DFT results

MnCu14Al [Amm2] by r²SCAN → Mn 3d PDOS per atom integrated over occupied states 5.6, centroid of the occupied Mn 3d PDOS (EF = 0) -3.22 eV, Cu 3d PDOS per atom integrated over occupied states 9.8, centroid of the occupied Cu 3d PDOS (EF = 0) -3.11 eV, Al 3p PDOS per atom integrated over occupied states 2.9, centroid of the occupied Al 3p PDOS (EF = 0) -4.05 eV
monoclinic LiNiUS3 [P21/m] by r²SCAN → bulk resistivity times mean free path along the axis where the product is largest 870 ×10⁻¹⁶ Ω m², current spin polarisation P 89 %
Rb3Y3HfS8 [R-3m] by r²SCAN+rVV10 → formation energy from the elements -2.11 eV atom⁻¹
monoclinic BaY(PO4)2 [C2/m] by r²SCAN → formation energy from the elements -2.91 eV atom⁻¹
CaLaTe2 [R-3m] by r²SCAN+rVV10 → ωp 3.52 eV, root mean square (RMS) electron velocity on the Fermi surface 5.71 ×10⁵ m/s, ρλ 23.7 ×10⁻¹⁶ Ω m², lowest plasma frequency ωp 3.16 eV, largest principal plasma frequency 3.68 eV, ρ × λ (best axis) 21.9 ×10⁻¹⁶ Ω m²
BiCrO4 [Fddd] by r²SCAN+U → Bi 6s PDOS per atom integrated over occupied states 1.8, centroid of the occupied Bi 6s PDOS (EF = 0) -9.43 eV, Bi 6p PDOS per atom integrated over occupied states 1.1, centroid of the occupied Bi 6p PDOS (EF = 0) -5.84 eV, Cr 3d PDOS per atom integrated over occupied states 3.9, centroid of the occupied Cr 3d PDOS (EF = 0) -4.96 eV
orthorhombic Ba3Au2In9 [Immm] by r²SCAN → avg. Bader vol. (Ba) 27.9 Å3, avg. Bader vol. (Au) 29.3 Å3, avg. Bader vol. (In) 28.1 Å3
triclinic C2H14F2Fe2N2O10S2 [P-1] by r²SCAN+U+rVV10 → average partial charge on fluorine by Bader partitioning -0.80 e